DFT results

## silicon-I, (As(Si) + S(Si)) complex, charge 0, spin 1/2, about Cs symmetry, nucleus: Si with 1 S at 2.28 Å and 3 Si at 2.33 to 2.36 Å, 3.95 Å from the atom with the most spin
PBEsol on HSE06 geometries results
remark: the cell is far too small for this state; the isotropic part lacks core polarization
isotropic ²⁹Si hyperfine coupling a: -16.0 MHz
axial ²⁹Si hyperfine coupling b (A∥ = a + 2b): -6.44 MHz

## β-silicon nitride (P63/m), (Hf(Si) + Hf(Si)) complex, charge -1, spin 1/2, about C1 symmetry, nucleus: Si with 4 N at 1.68 to 1.75 Å, 3.0 Å from the atom with the most spin
hybrid DFT (HSE06) results
remark: the isotropic part lacks core polarization
isotropic ²⁹Si hyperfine coupling a: -2.77 MHz
axial ²⁹Si hyperfine coupling b (A∥ = a + 2b): -2.97 MHz

## 4H-silicon carbide (P63mc), (O(C) + Si(C)) complex, 4H polytype, charge +1, spin 1/2, on the hexagonal site of C and the quasi-cubic site of C, about Cs symmetry, nucleus: Si with 4 C at 1.85 to 1.88 Å, 2.93 Å from the atom with the most spin, mean of 2 alike
PBEsol on HSE06 geometries results
remark: this charge is never the stable one; the isotropic part lacks core polarization
isotropic ²⁹Si hyperfine coupling a: -32.3 MHz
axial ²⁹Si hyperfine coupling b (A∥ = a + 2b): -1.56 MHz